Simulation summary

Ta_2/graphene, most stable horizontal arrangement by r²SCAN+rVV10 -> minimum Ta–Ta distance within the cluster 2.50 Å, closest contact with a surface C atom 2.28 Å, net Bader charge of the cluster 1.56 e, Σm_Hirshfeld over the cluster atoms (spin only) 0.0 Bohr magnetons, cluster adhesion energy referenced to the unrelaxed gas-phase cluster in its supported shape (positive means bound) 3.02 eV